DFT results

We ran DFT-r2SCAN on monoclinic ZrGe₂O₆ (C2/c) and found that its mean atoms-in-molecules (AIM) charge on Zr is 2.72 e, its mean atoms-in-molecules (AIM) charge on Ge is 2.55 e and its mean atoms-in-molecules (AIM) charge on O is -1.30 e. We ran r2SCAN+rVV10 on monoclinic Bi₂Tl₃SbTe₆ (C2/m) and found that its mean atoms-in-molecules (AIM) charge on Tl is 0.44 e, its mean atoms-in-molecules (AIM) charge on Bi is 0.82 e, its mean atoms-in-molecules (AIM) charge on Sb is 0.66 e and its mean atoms-in-molecules (AIM) charge on Te is -0.60 e. When trigonal ZrNaKF₆ (P3̄1c) is calculated with DFT-r2SCAN, the mean atoms-in-molecules (AIM) charge on K is 0.92 e, the mean atoms-in-molecules (AIM) charge on Na is 0.91 e, the mean atoms-in-molecules (AIM) charge on Zr is 2.86 e and the mean atoms-in-molecules (AIM) charge on F is -0.78 e. When tetragonal TaRhCrO₆ (P4₂nm) is calculated with r2SCAN+U, the mean atoms-in-molecules (AIM) charge on Cr is 1.98 e, the mean atoms-in-molecules (AIM) charge on Rh is 1.64 e, the mean atoms-in-molecules (AIM) charge on Ta is 3.04 e and the mean atoms-in-molecules (AIM) charge on O is -1.11 e. We ran DFT-r2SCAN on tetragonal Sn₄InMg₅ (P4/mmm) and found that its mean atoms-in-molecules (AIM) charge on Mg is 1.47 e, its mean atoms-in-molecules (AIM) charge on In is -1.36 e and its mean atoms-in-molecules (AIM) charge on Sn is -1.50 e. We ran DFT-r2SCAN on D03 Mg₃Tb and found that its mean atoms-in-molecules (AIM) charge on Tb is 0.52 e and its mean atoms-in-molecules (AIM) charge on Mg is -0.17 e. When Mn4Fe3Ga2 (P-1) is calculated with DFT-r2SCAN, the mean atoms-in-molecules (AIM) charge on Mn is 0.28 e, the mean atoms-in-molecules (AIM) charge on Fe is -0.12 e and the mean atoms-in-molecules (AIM) charge on Ga is -0.38 e. When monoclinic MgAs₂S₄ (C2/m) is calculated with r2SCAN+rVV10, the mean atoms-in-molecules (AIM) charge on Mg is 1.70 e, the mean atoms-in-molecules (AIM) charge on As is 0.79 e and the mean atoms-in-molecules (AIM) charge on S is -0.82 e. When orthorhombic IrMo₂B₂ (Immm) is calculated with DFT-r2SCAN, the mean atoms-in-molecules (AIM) charge on Mo is 0.94 e, the mean atoms-in-molecules (AIM) charge on Ir is -0.95 e and the mean atoms-in-molecules (AIM) charge on B is -0.47 e. We ran r2SCAN+rVV10 on ZrCl3 (C2/m) and found that its mean atoms-in-molecules (AIM) charge on Zr is 1.99 e and its mean atoms-in-molecules (AIM) charge on Cl is -0.66 e. When monoclinic Np₂PaNa₃Se₆ (C2/m) is calculated with r2SCAN+rVV10, the mean atoms-in-molecules (AIM) charge on Na is 0.86 e, the mean atoms-in-molecules (AIM) charge on Pa is 1.98 e, the mean atoms-in-molecules (AIM) charge on Np is 1.71 e and the mean atoms-in-molecules (AIM) charge on Se is -1.33 e. When Ba3Ca3Mn2N8 (P212121) is calculated with DFT-r2SCAN, the mean atoms-in-molecules (AIM) charge on Ba is 1.40 e, the mean atoms-in-molecules (AIM) charge on Ca is 1.48 e, the mean atoms-in-molecules (AIM) charge on Mn is 1.55 e and the mean atoms-in-molecules (AIM) charge on N is -1.47 e. We ran r2SCAN+U+rVV10 on NiO2 (P63/mmc) and found that its mean atoms-in-molecules (AIM) charge on Ni is 1.54 e and its mean atoms-in-molecules (AIM) charge on O is -0.77 e. When orthorhombic ordered Pd₂Sb₀.₅P₀.₅ (Cmc2₁) is calculated with DFT-r2SCAN, the mean atoms-in-molecules (AIM) charge on Pd is -0.13 e, the mean atoms-in-molecules (AIM) charge on Sb is 0.46 e and the mean atoms-in-molecules (AIM) charge on P is 0.04 e. We ran DFT-r2SCAN on monoclinic Cu₂Hf₄S (C2/m) and found that its mean atoms-in-molecules (AIM) charge on Hf is 1.25 e, its mean atoms-in-molecules (AIM) charge on Cu is -1.60 e and its mean atoms-in-molecules (AIM) charge on S is -1.82 e. When orthorhombic AlAuS₂ (Pccm) is calculated with r2SCAN+rVV10, the mean atoms-in-molecules (AIM) charge on Au is 0.15 e, the mean atoms-in-molecules (AIM) charge on Al is 2.33 e and the mean atoms-in-molecules (AIM) charge on S is -1.24 e. When Fe4Rh5Pt (P4/mmm) is calculated with DFT-r2SCAN, the mean atoms-in-molecules (AIM) charge on Fe is 0.70 e, the mean atoms-in-molecules (AIM) charge on Rh is -0.49 e and the mean atoms-in-molecules (AIM) charge on Pt is -0.33 e. When rhombohedral CuK₂Rb₃As₂ (R3̄m) is calculated with r2SCAN+rVV10, the mean atoms-in-molecules (AIM) charge on Rb is 0.70 e, the mean atoms-in-molecules (AIM) charge on K is 0.72 e, the mean atoms-in-molecules (AIM) charge on Cu is -0.24 e and the mean atoms-in-molecules (AIM) charge on As is -1.64 e. When orthorhombic AuPtSc₂ (Amm2) is calculated with DFT-r2SCAN, the mean atoms-in-molecules (AIM) charge on Sc is 1.66 e, the mean atoms-in-molecules (AIM) charge on Pt is -1.77 e and the mean atoms-in-molecules (AIM) charge on Au is -1.55 e. When K2HgSnSe4 (I-42m) is calculated with r2SCAN+rVV10, the mean atoms-in-molecules (AIM) charge on K is 0.81 e, the mean atoms-in-molecules (AIM) charge on Hg is 0.41 e, the mean atoms-in-molecules (AIM) charge on Sn is 1.27 e and the mean atoms-in-molecules (AIM) charge on Se is -0.82 e. When tetragonal CaBaAsF (P4/nmm) is calculated with r2SCAN+rVV10, the mean atoms-in-molecules (AIM) charge on Ba is 1.57 e, the mean atoms-in-molecules (AIM) charge on Ca is 1.32 e, the mean atoms-in-molecules (AIM) charge on As is -2.02 e and the mean atoms-in-molecules (AIM) charge on F is -0.87 e. When orthorhombic CrGaS₃ (Pnma) is calculated with DFT-r2SCAN, the mean atoms-in-molecules (AIM) charge on Ga is 1.31 e, the mean atoms-in-molecules (AIM) charge on Cr is 1.42 e and the mean atoms-in-molecules (AIM) charge on S is -0.91 e. When orthorhombic AcBS₃ (Pna2₁) is calculated with DFT-r2SCAN, the mean atoms-in-molecules (AIM) charge on Ac is 2.14 e, the mean atoms-in-molecules (AIM) charge on B is 1.76 e and the mean atoms-in-molecules (AIM) charge on S is -1.30 e. We ran r2SCAN+rVV10 on triclinic Zn(IO₃)₂·2H₂O (P1̄) and found that its mean atoms-in-molecules (AIM) charge on Zn is 1.45 e, its mean atoms-in-molecules (AIM) charge on H is 0.65 e, its mean atoms-in-molecules (AIM) charge on I is 2.71 e and its mean atoms-in-molecules (AIM) charge on O is -1.18 e.